According to r2SCAN+rVV10, the reaction Zr-O + H2 → Zr-H + H-O of one molecule with one Zr-O bond in amorphous phase of Zr2Al2O7 (at one 2.16 Å bond picked as typical, with the attacked Zr bonded to 6 O, and the leaving O to 1 Al and 2 Zr at angles of 117° and 125° to the bond, in the product) (remark: a learned potential made the glass; other bonds change too; the attacked bond doesn't fully break) has a Bader effective charge of the Zr being attacked of 2.62 e, a Bader charge of the leaving oxygen of -1.42 e, a net atomic charge of the molecule's attacking H from Bader analysis of -0.54 e and an AIM charge on the hydrogen atom being transferred of 0.61 e.

At the r2SCAN+rVV10 level, the reaction Zr-O + HBr → Zr-Br + H-O of one molecule with one Zr-O bond in amorphous ZrO2 (at one 2.01 Å bond picked for a low product, with the attacked Zr bonded to 7 O, and the leaving O to 2 Zr at an angle of 146° to the bond, in the product) (remark: a learned potential made the glass; other bonds change too; the molecule falls apart with no barrier; the attacked bond doesn't fully break) shows a Bader effective charge of the Zr being attacked of 2.69 e, a Bader charge of the leaving oxygen of -1.32 e, a Bader charge of the bromine from the molecule of -0.63 e and an AIM charge on the hydrogen atom being transferred of 0.61 e.